Q: What does B2GP-PLYP-D3(BJ)//ωB97X-D3(BJ) give for the gas-phase dissociative ionization e⁻ + Sb(SiMe3)Cl2 → Sb(SiMe3)Cl + Cl⁺ + 2 e⁻ (remark: not checked against measurements)?
A: The thermodynamic energy threshold E_thr at 0 K is 16.21 eV.

Q: What does LAK on r2SCAN geometries give for an O atom (bonded to 1 Ga and 3 Zn; 3.14 Å from the defect) at an O vacancy holding two H (charge +2; as one H on metal and a hydroxyl; the missing O was bonded to 1 Ga and 3 Zn; nearest metals Zn at 1.7 Å, Zn at 2.0 Å, Zn at 2.9 Å, Ga at 3.0 Å and Zn at 3.1 Å) in amorphous Ga-Zn oxide (Ga:Zn = 1:2) (remark: such values missed their lab check; a learned potential made the glass; includes a lasting rearrangement of the glass)?
A: The C_Q (e²qQ/h) of ¹⁷O is -2.95 MHz.